formula; method; remark; shortest distance to an Si atom at the transition state of the lowest-barrier hop [Å]; perpendicular height at the transition state for the most favourable hop, referenced to the clean surface's highest atom [Å]; q_Bader at the saddle point of the easiest hop [e]; absolute Hirshfeld spin moment of the adatom at the saddle point of the easiest hop [μ_B]
a single Rh adatom on Si(111), with one F on each top Si atom; r2SCAN+rVV10; "may depend on the cell and k-mesh; an idealized termination"; 2.17; -0.39; -0.92; 0.20